Calculated properties

Within r2SCAN, AuCuSrGe2 (I-4m2, #119) is found to have a ΔHf of -0.45 eV per atom.

Np2KCl8 (P-1, #2) was studied in r2SCAN+U, where its ΔHf equals -2.24 eV per atom.

Al2PtCe (Cmcm, #63) was studied in r2SCAN, where its ΔHf equals -0.97 eV per atom.

CrNiBaS3 (Cmcm, #63) was studied in r2SCAN, where its ΔHf equals -1.28 eV per atom.